DFT results

Mn-Ga-Al compound Mn6Ga2Al [C2/m]; DFT (r2SCAN); average nearest-neighbor distance at the 14-coordinate Mn site 2.864 angstrom